Calculated properties

Q: What does one-shot HSE06 on r²SCAN+rVV10 orbitals and geometries give for a freestanding anatase-phase (I41/amd) TiO2 nanosheet with (112) faces and 3 cation layers (bare) (remark: not checked against measurements; these methods wrongly put other TiO2 phases below rutile)?
A: The energy above the bulk P42/mnm rutile phase is 410.6 meV per cation and the energy of the parent bulk crystal relative to bulk rutile (P42/mnm) is -90.5 meV per cation.